Ge(111), with one H on each top Ge atom, after adsorbing 9.6 H per nm², removal of one surface atom as GeH3(g), 1.25 nm² cell | RPBE//r²SCAN+rVV10 (remark: not checked against measurements; a rebuilt layer, which a real surface needn't reach; an upper bound) | removal energy (at the easiest site found, with any ligands taken from the surface) 2.34 eV
Si(110), with one H on each top Si atom, after adsorbing 3.2 HCl per nm², removal of one surface atom as SiCl2(g), 1.25 nm² cell | RPBE//r²SCAN+rVV10 (remark: not checked against measurements; a rebuilt layer, which a real surface needn't reach; an upper bound) | removal energy (at the easiest site found, with any ligands taken from the surface) 1.16 eV
Br-covered InP(110) at a coverage of 5.4 Br atoms/nm², starting from the clean surface, removal of one surface atom as PBr3(g), 1.47 nm^2 surface supercell | rev-vdW-DF2//r²SCAN+rVV10 (remark: not checked against measurements; a rebuilt layer, which a real surface needn't reach; an upper bound) | removal energy (at the easiest site found, with any ligands taken from the surface) 3.67 eV
rhodium (100) surface, bare before adsorption, with 3.5 × 10¹⁴ I atoms/cm² adsorbed, removal of one surface atom as RhI3(g), 1.15 nm^2 surface supercell | RPBE//r²SCAN+rVV10 (remark: not checked against measurements; an upper bound; r2SCAN+rVV10's magnetism here may be an artefact) | removal energy (at the easiest site found, with any ligands taken from the surface) 6.96 eV
tetragonal SrTiO<sub>3</sub>(001) surface with TiO<sub>2</sub> termination, bare to begin with, plus 7.4 adsorbed HCl per nm², removal of one surface atom as TiCl4(g), 1.21 nm^2 surface supercell | RPBE//r²SCAN+rVV10 (remark: not checked against measurements; a rebuilt layer, which a real surface needn't reach; an upper bound) | removal energy (at the easiest site found, with any ligands taken from the surface) 1.95 eV
diamond(100)-(2×1), with one H on each dimer atom, after replacing 4.0 H per nm² by Br, removal of one surface atom as CBr4(g), 1.01 nm² cell | RPBE//r²SCAN+rVV10 (remark: not checked against measurements; an upper bound) | removal energy (at the easiest site found, with any ligands taken from the surface) 10.53 eV
(0001) surface of AlN, three quarters of its topmost aluminum atoms capped by NH<sub>2</sub> and the remainder by NH<sub>3</sub>, following adsorption of 4.0 HCl per square nanometer, removal of one surface atom as NH3(g), 1.00 nm^2 surface supercell | rev-vdW-DF2//r²SCAN+rVV10 (remark: not checked against measurements; an upper bound; the polar slab has an unscreened field) | removal energy (at the easiest site found, with any ligands taken from the surface) 0.53 eV
HBr-adsorbed rutile SnO<sub>2</sub>(110) (surface density 1.6 HBr nm⁻², no preadsorbed species), removal of one surface atom as H2O(g), 1.29 nm^2 surface supercell | rev-vdW-DF2//r²SCAN+rVV10 (remark: not checked against measurements; an upper bound; sensitive to the slab's thickness) | removal energy (at the easiest site found, with any ligands taken from the surface) 4.35 eV
HBr/m-ZrO<sub>2</sub>(-111) at a coverage of 5.3 HBr per nm², starting from the clean surface, removal of one surface atom as H2O(g), 1.33 nm^2 surface supercell | RPBE//r²SCAN+rVV10 (remark: not checked against measurements; a rebuilt layer, which a real surface needn't reach; an upper bound) | removal energy (at the easiest site found, with any ligands taken from the surface) 0.60 eV
initially bare GaAs(110), after adsorbing 11.8 H per nm², removal of one surface atom as GaH3(g), 1.35 nm² cell | HSE06//r²SCAN+rVV10 (remark: not checked against measurements; a rebuilt layer, which a real surface needn't reach; an upper bound) | removal energy (at the easiest site found, with any ligands taken from the surface) 2.45 eV
niobium (110) surface, bare before adsorption, with 9.8 × 10¹⁴ F atoms/cm² adsorbed, removal of one surface atom as Nb(g), 0.92 nm^2 surface supercell | rev-vdW-DF2//r²SCAN+rVV10 (remark: not checked against measurements; an upper bound) | removal energy (at the easiest site found, with any ligands taken from the surface) 8.80 eV
hexagonal 4H-SiC(11-20), initially bare, with O adsorbed at 29.8 per nm², removal of one surface atom as Si(g), 1.07 nm^2 surface supercell | rev-vdW-DF2//r²SCAN+rVV10 (remark: not checked against measurements; a rebuilt layer, which a real surface needn't reach; an upper bound) | removal energy (at the easiest site found, with any ligands taken from the surface) 11.54 eV